Calculated properties

a learned potential predicts that a-Ge25Te49.5Se25.5 has a density of 4.893 g/cm³, a total atom concentration of 29.043 atoms/nm³ and a ⟨CN⟩ of 2.581.

r2SCAN+rVV10 gives amorphous 70.5HfO2-24.2TiO2-5.3Nb2O5 (mol%) (remark: a learned potential made the glass) a density of 7.682 g/cm³, a Young's modulus E of 131.543 GPa, a mean coordination of the cations of 6.196, an average bond length of 2.066 Å and a formation energy relative to the pure elements of -3.530 eV per atom.

r2SCAN+rVV10 predicts that a-Ge13S49Se27Te11 (remark: a learned potential made the glass) has a density of 3.397 g/cm³, a Young's modulus E of 13.016 GPa, a CN_avg of 2.283, an average bond length of 2.292 Å and a formation energy relative to the pure elements of -0.029 eV per atom.

r2SCAN predicts that amorphous Fe55B20Co20Ta5 alloy (remark: a learned potential made the glass) has a density of 8.36 g/cm³.